r2SCAN predicts that CoFe$_3$Nb$_2$ (space group P6$_3$/mmc, no. 194) has a bulk modulus B$_0$ of 159 GPa.

r2SCAN gives Tb₂FeGa₈ (space group No. 123) (remark: metallic, and in good metals electrons carry most of the heat) a K/μ of 1.50, a longitudinal sound velocity of 4.38 km/s, a shear wave velocity of 2.61 km/s, an average sound velocity of 2.89 km/s, a Debye temp. of 328 K and a glass limit of κ$_{lat}$ of 0.78 W m-1 K-1.

r2SCAN gives HfYAs$_2$ (space group R$\bar{3}$m, no. 166) an average Bader volume of Y of 15.3 Å3, an average Bader volume of Hf of 14.5 Å3 and an average Bader volume of As of 28.8 Å3.

HSE06 predicts that V$_2$PaRb$_3$Te$_6$ (space group C2/m, no. 12) has a calculated band-gap energy of 1.90 eV.

r2SCAN gives GaIn$_2$Ni$_2$ (space group Immm, no. 71) a Ga 4s electron count per atom (filled states) of 1.2, a normalized first moment of the occupied Ga 4s projected density of states about E$_F$ of -6.61 eV, a Ga 4p electron count per atom (filled states) of 2.2 and a normalized first moment of the occupied Ga 4p projected density of states about E$_F$ of -4.42 eV.

r²SCAN+rVV10 gives Cm$_2$Cl$_3$ (space group C2/m, no. 12) a CBM effective mass of 10.00 m0.

r2SCAN gives In$_2$ZnPd$_2$Mg$_5$ (space group P4/mbm, no. 127) an absolute value of the nuclear quadrupole coupling constant of zinc of 13.3 MHz, a highest-frequency Zn NQR line of 3.98 MHz, a principal EFG component V$_{zz}$ at the In site of -13.0 ×10²¹ V/m², a η$_Q$(In) of 0.05, an absolute value of the nuclear quadrupole coupling constant of indium of 243 MHz and a highest-frequency In NQR line of 40.5 MHz.

r2SCAN gives PtCo$_2$ (space group Cmcm, no. 63) a local magnetic moment on Co of 2.07 μB and a local magnetic moment on Pt of 0.38 μB.